| crystal | system | theory | remark | +1/0 CTL relative to the Si0.25Ge0.75 VBM [eV] |
|---|---|---|---|---|
| Ge vacancy near the relaxed Si0.25Ge0.75(001)/SiO2 interface | d_int = 6.1 Å in Si0.25Ge0.75 (interface #2), 1NN shell: 3 Ge, 1 Si | TASK | one site in one model; one charge is only metastable; not converged with the cell's size; the same calculation in HSE06 missed its lab check | -0.25 |